First-principles data

With PBEsol, we obtain for a neutral Ca interstitial in Ca2Ir3O8 (space group R-3m) (26-atom cell) (remark: doubtful: the average over energy may be far from the value at the Fermi level itself, and can even change the other way) a D(E) averaged from about 0.4 eV below to about 0.4 eV above EF of 0.388 states/eV per atom.